Computed values

Formula & Symmetry & Case & Method & Remark & Result \\
\hline
(-111) surface of β-ZrF4 & - & reaction Zr(CH3)4* → Zr vacancy + Zr(CH3)4(g) at a top Zr atom (originally bonded to 6 F), 1.80 nm² cell & rev-vdW-DF2//r2SCAN+rVV10 & not checked against measurements & energy cost of releasing the etch product from the surface into the gas phase 0.48 eV \\
amorphous In-Ga-O with In:Ga = 2:1 & - & H atom (neighbours Ga at 1.60 Å (which has 3 O), Ga at 2.05 Å (4 O); nearest O at 2.52 and 2.69 Å) at an O vacancy holding one H (charge 0; as H on metal; the missing O was bonded to 2 In and 2 Ga; nearest metals Ga at 1.9 Å, Ga at 2.1 Å, In at 2.2 Å, In at 2.6 Å and Ga at 3.4 Å) & LAK on r2SCAN geometries & a learned potential made the glass; it may ionize in a larger cell; this form is never the stable one in HSE06 & l = 0 component of the spin population in the atom's PAW augmentation sphere 0.007 electrons \\
hydroxylated α-Al2O3(0001), with 15.3 bridging OH per nm² & - & reaction O-H* + Ta(NMe2)5 → O-Ta(NMe2)4* + HNMe2 (first ligand exchange), 1.37 nm² cell & RPBE//r2SCAN+rVV10 & not checked against measurements; other bonds change too & reaction energy from separated reactants to separated products 1.35 eV \\
Mo(110), with half a layer of O in threefold hollows (2×1) & - & recoil ejection of Mo from the surface, kick along the outward normal to the Mo atom, which has 10 Mo-Mo and 1 Mo-O bonds to the surface and lies 1.20 Å below the highest atom, 1.12 nm² cell at 0 K, one trajectory after a recoil of 9.246 eV & r2SCAN molecular dynamics & - & surface-normal KE of Mo (t = 122.28 fs) 1.27 eV; surface-normal KE of Mo (t = 161.28 fs) 0.75 eV; surface-normal KE of Mo (t = 206.28 fs) 0.49 eV; surface-normal KE of Mo (t = 260.28 fs) 0.37 eV \\
the gas-phase dissociative ionization e⁻ + Hf(NMe2)3(OMe) → Hf(NMe2)3 + OCH3⁺ (rearranged) + 2 e⁻ & - & - & B2GP-PLYP-D3(BJ)//ωB97X-D3(BJ) & not checked against measurements & thermochemical reaction threshold ΔE(0 K) 12.53 eV \\
first intermediate in the aqueous cleavage of the Si-Si bond of SiH2(OH)-SiH2SiH3 (a cluster model of silicon) by OH⁻ & - & 3 further explicit waters, etchant at 1 mol/L, associative path; at this point: adduct & ωB97M-V/SMD//B3LYP-D4 & - & Wiberg bond index of the Si–Si bond to the leaving group 0.90; intrinsic atomic orbital partial charge on the central silicon atom 0.92 e; IAO charge on the leaving Si 0.09 e \\
Si dangling bond with three Si back-bonds in the near-interface region of Si(001) covered by Si2N2O & - & 1.0 Å into the Si from interface 2 & hybrid DFT (HSE06) & one site in one model; this method failed its lab check & vertical trap level ET − EV(Si) for charge 0 → -1 1.17 eV; relaxation energy after the vertical transition from charge 0 to -1 0.25 eV; vertical trap level ET − EV(Si) for charge -1 → 0 0.57 eV; relaxation energy after the vertical transition from charge -1 to 0 0.36 eV; configuration-coordinate difference ΔQ between the 0 and -1 charge states 2.3 amu^½ Å \\
CsCl-type TiBe & - & r2SCAN structure & HSE06 + Boltzmann transport with a constant mean free path & not checked against measurements; it may really have a gap in this method & orbital contribution to the transverse MR ratio (3-axis avg., B·λ = 100 T·nm) 1.8 %; orbital contribution to the transverse MR ratio (3-axis avg., B·λ = 1000 T·nm) 90 %; relative resistivity change from orbital motion in a longitudinal magnetic field, averaged over three axes at Bℓ = 100 T nm 1.1 %; relative resistivity change from orbital motion in a longitudinal magnetic field, averaged over three axes at Bℓ = 1000 T nm 25 % \\
reaction Ta(CH3NCH2)(N(CH3)2)* → Ta(N(CH3)2)* + CH3NCH2* on Si-terminated TaSi2(10-12) & - & - & r2SCAN+rVV10//rev-vdW-DF2 & this method puts whole depositions too far uphill & reaction energy E_rxn, non-interacting separate adsorbates 0.06 eV \\
the reaction CHNH* → CH* + NH* on Ru(0001) & - & - & r2SCAN+rVV10//rev-vdW-DF2 & not checked against measurements & reaction energy E_rxn, non-interacting separate adsorbates -1.12 eV \\
InAl7N8 & Cm & Hf on In's site, an ordered alloy & r2SCAN with HSE06 band edges & a further charge may be stable; this method missed its lab check & highest stable charge state 1 e; minimum stable charge state 0.00 e \\
gas-phase reaction AlCl2(NHtBu) → AlCl2(NH2) + Me2C=CH2 & - & - & ωB97M-V//PBE0-D3(BJ) & not checked against measurements & single-step enthalpy barrier at 298 K 302.0 kJ/mol; ΔG^‡ for one step at 298 K, 1 bar 297 kJ/mol; ΔG^‡ for one step at 500 K, 1 bar 294 kJ/mol; ΔG^‡ for one step at 700 K, 1 bar 290 kJ/mol \\
the aqueous oxidation of the Ge-H bond of GeH(SiH3)2-H (a cluster model of SiGe) by peracetic acid & - & 3 further explicit waters, etchant at 1 mol/L, one-step oxidation & ωB97M-V/SMD//B3LYP-D4 & this method missed its lab check; probably too high, as this functional overestimates saddles with a long O-O bond & G(TS) − G(separated reactants) at 25 °C for the step that forms Ge–O and H–O, breaks Ge–H and O–O and transfers 2 H 131.8 kJ/mol \\
an isolated pair of neutral Tc and Pb atoms & - & lowest electronic state found, relative to the separate atoms & scalar-relativistic CCSD(T) & not checked against measurements; lacks spin-orbit coupling, which matters here & interatomic potential at 2.4 Å -1.676 eV \\
substrate-free Hf0.5Zr0.5O2 film 5 cation layers thick, cut parallel to the (101) plane of the tetragonal P42/nmc crystal & - & indexed on a 3.6 × 3.6 × 5.2 Å cell, Hf and Zr in alternate planes, with 4 × (O replaced by NH) on each face per 45 Å² cell & PBEsol on r2SCAN+rVV10 geometries & not checked against measurements & surface energy (mean of both faces, relative to the crystal and free NH3 and H2O at 0 K) 2.65 J/m2; energy with respect to the bulk monoclinic (P21/c) phase and isolated NH3 and H2O molecules at 0 K 853.7 meV per cation; energy of the uncleaved crystal above the bulk monoclinic phase (space group P21/c) 106.6 meV per cation; ΔE per O → NH substitution vs. the bare slab (NH3 in, H2O out, negative if favorable) 1.012 eV \\
Si-terminated Mo5Si3(110) with an adlayer of CH3O & - & 1.01 nm² cell & RPBE//rev-vdW-DF2 & not checked against measurements; the surface itself rearranges & mean formation energy per adsorbate at 9.9 per nm², referenced to CH4(g), H2O(g) and H2(g) 1.35 eV \\
(0001)-oriented β-Si3N4 with surface concentrations of 6.0 × 10¹⁴ NH2/cm² and 6.0 × 10¹⁴ NH/cm² & - & N atom (in Cl2H2HfN; bonded to 2 H and Hf; accepting an H bond from N) of the adsorbed product of the step N-HfCl3* + NH3 → N-HfCl2(NH2)* + HCl (earlier: HfCl4 binds at N-H and loses Cl as HCl), coverage 0.67 per nm² & PBEsol ΔSCF on r2SCAN+rVV10 geometries & not checked against measurements; the product may have lower forms & ΔBE(N 1s) vs. gas-phase NH3 (reference N bonded to 3 H) -4.29 eV \\
SiO2 on Si(001) (model 2) & - & Si dangling bond (backed by three Si, a centre of the Pb family) near the interface, 1.2 Å into the Si from interface 2, total charge 0, reaction: Si-H + HF → Si-F + H2 & hybrid DFT (HSE06) & one path at one site in one model; more than one step, with one saddle converged; not checked against measurements & ETS − EIS 1.65 eV \\
silicon (100)-(2×1) surface in which every dimer carries one OH group and one hydrogen atom (OH always on the same side of the row) & - & reaction Si-H* + SiMe3(NMe2) → Si-SiMe3* + HNMe2 (SiMe3(NMe2) = (dimethylamino)trimethylsilane), 1.18 nm² cell, gas at 10 Pa & transition-state theory on r2SCAN+rVV10 & this method missed its lab check on sticking probabilities; with estimated vibrations & log10 of the first-order pre-exponential factor for reaction of the adsorbed species in s⁻¹ at 250 °C 11.4; log10 of the rate constant from the adsorbed state in s⁻¹ at 250 °C -3.8 \\
hydrogenated amorphous silicon carbide (SiC:H) with 42% H (modelled as Si40C44H60) & - & one He atom, at one cell's lowest site, centred 2.37 Å from the nearest atom of the undisturbed glass, closest contact He to H 2.40 Å, at rest & r2SCAN+rVV10 & the glass is a bond-switching model & largest harmonic wavenumber of the guest species with the host immobilized 160 cm-1 \\
amorphous In-Zn oxide (In:Zn = 5:1) & - & O atom (bonded to 4 In; 3.90 Å from the defect) at an O vacancy (charge +2; the missing O was bonded to 4 In; nearest metals In at 2.1 Å, In at 2.2 Å, In at 2.3 Å, In at 2.3 Å and In at 3.4 Å) & DFT (r2SCAN) & not checked against measurements; a learned potential made the glass; includes a lasting rearrangement of the glass; without the cell's charged background, about 0.2 eV higher per unit of positive charge; with the core hole its sign may differ & ΔEB(O 1s, initial state) with respect to the pristine-film O average 0.58 eV; initial-state O 1s core-level shift (CLS) from the same atom's binding energy in the pristine structure 0.12 eV \\
random zinc-blende Zn0.667Be0.333Se alloy & - & - & DFT (r2SCAN) & - & average Bader charge of Be 1.64 e; average Bader charge of Zn 0.83 e; average Bader charge of Se -1.10 e \\
shorted metal-ferroelectric-metal structure of Pca2_1 Hf0.5Zr0.5O2(111) with Ru(0001) as top and bottom electrodes & - & 6 cation planes thick, ordered alloy, hcp Ru strained to fit the film, abrupt single-domain model, polarization counted from cubic fluorite, with 1/2 F added for each outermost cation at its top interface, polarized away from the top interface, at the interface that the polarization points away from & r2SCAN+rVV10 & not checked against measurements & height of the film's outermost O atom relative to its last cation plane 2.40 Å \\
HNEt2 adsorbed on hydroxylated anatase TiO2(001), with 4.7 terminal OH per nm² & - & coverage 0.78 per nm², reacted: C4H12N (with H from the surface, unbound) & ωB97M-V//r2SCAN+rVV10 & not checked against measurements; the real surface's reconstruction is left out; other products may be lower & reactive chemisorption energy, gas-phase reference (negative = exothermic) -1.32 eV \\
the reaction Pt(CH3)2(cod)(g) + SiH2I2(g) → PtSi(s) + 4 C2H2(g) + 3 H2(g) + 2 CH3(g) + 2 I(g) & - & cod: 1,5-cyclooctadiene & ωB97M-V with measured sublimation enthalpies and rev-vdW-DF2's formation energy of the solid & this method missed its lab check & reaction enthalpy at 298 K 13.11 eV \\
Si–N bond cleavage by H3PO4 together with H3O⁺ in the silicon nitride cluster model Si(NH2)2F-NHSiH3 in aqueous solution & - & 3 further explicit waters, etchant at 1 mol/L, its parts already together, associative path & PBE0-D3(BJ)/SMD//B3LYP-D4 & this method missed its lab check; in ωB97M-V/SMD it lies below a neighboring minimum, so is no barrier from that side & ΔG of TS1 for Si-O bond formation at 25 °C with respect to the separate reactants -16.8 kJ/mol; TS5 Gibbs free energy w.r.t. reactants at infinite separation (H transfer, 25 °C) -125.3 kJ/mol \\
amorphous InGaZnO_x (In/Ga/Zn molar ratio 4/1/1) & - & 102 O atoms, defect-free, quenched sample 2 & DFT (r2SCAN) & not checked against measurements; a learned potential made the glass & mean initial-state O 1s core-level shift (CLS) of the 15 sites with 3 In and 1 Zn nearest neighbours, relative to the mean binding energy of all O sites 0.07 eV; site-averaged O 1s binding energy shift ΔEB neglecting final-state effects for the 21 atoms with a first coordination shell of 4 In, relative to the overall O average 0.07 eV; mean initial-state O 1s core-level shift (CLS) of the 5 sites with 1 In and 2 Ga nearest neighbours, relative to the mean binding energy of all O sites 0.13 eV; initial-state O 1s core-level shift (CLS) averaged over the 4 sites bonded to 1 In, 1 Ga and 1 Zn and referenced to the mean binding energy of all O sites 0.00 eV \\
F-doped monolayer MoS2, F substituting for S at 5.7 nm⁻² & - & 1.40 nm² cell & RPBE//r2SCAN+rVV10 & a rebuilt layer, which a real surface needn't reach & vacuum-level shift ΔE_vac from the unmodified surface, with the slab-interior potential as reference -0.19 eV \\
amorphous In-Ga-Zn oxide (In:Ga:Zn = 4:2:3) & - & In atom (neighbours O at 2.04, 2.18, 2.20, 2.24, 2.31 and 2.31 Å; nearest metal Zn at 3.18 Å; 5.31 Å from the defect) at an O vacancy (charge +1; the missing O was bonded to 1 In, 1 Ga and 1 Zn; nearest metals Ga at 1.9 Å, Zn at 2.3 Å, In at 2.6 Å, Zn at 3.0 Å and In at 3.5 Å) & HSE06 on r2SCAN geometries & a learned potential made the glass; it may ionize in a larger cell; this form is never the stable one in HSE06 & l = 0 component of the spin population in the atom's PAW augmentation sphere 0.003 electrons; p spin population ρp inside the atom's PAW sphere 0.002 electrons; l = 2 spin population in the atom's PAW augmentation sphere 0.001 electrons \\
gaseous MoO2Cl(OH) & - & name: chloro(hydroxo)dioxomolybdenum & binary-encounter-Bethe (BEB) theory on Hartree-Fock orbitals with an ωB97M-V threshold & not checked against measurements; Hartree-Fock's electronic state may differ from DFT's & peak value of the total electron ionisation cross-section Q_ion 10.6 Å²; electron energy at the ionization cross section maximum 91 eV \\
amorphous InGaZnO_x (In/Ga/Zn molar ratio 2/2/1) & - & Zn atom (bonded to 5 O at 1.98 to 2.18 Å), defect-free, quenched sample 8 & DFT (r2SCAN) & such values missed their lab check; a learned potential made the glass & C_Q(⁶⁷Zn) -21.9 MHz; η (EFG) 0.89 \\
Si–N bond cleavage by HF together with H3O⁺ in the silicon nitride cluster model Si(NH2)3-NHSiF3 in aqueous solution & - & 3 further explicit waters, etchant at 1 mol/L, its parts already together, associative path & ωB97M-V/SMD//B3LYP-D4 & this method missed its lab check & ΔG(TS4) vs. separated reactants (Si-F formation, 25 °C) -57.6 kJ/mol; Gibbs free energy of the fourth intermediate (adduct) relative to the separated reactants at 25 °C -167.7 kJ/mol; ΔG(TS5) vs. separated reactants (2 H transfers, 25 °C) -75.2 kJ/mol; Gibbs free energy of the fifth intermediate (adduct) relative to the separated reactants at 25 °C -96.5 kJ/mol; free energy of the sixth transition state (Si-N bond breaking) relative to the isolated reactants at 25 °C -94.1 kJ/mol; Gibbs free energy of the product complex relative to the separated reactants at 25 °C -188.9 kJ/mol \\